Computed values

Task: estimate the r²SCAN result for InZrN [P3m1].
Answer: density ρ 7.13 g/cm3, signed distance to the hull of all other phases (positive above) 130 meV per atom, cohesive energy 5.46 eV per atom and density of states at the Fermi energy 0.27 per eV per atom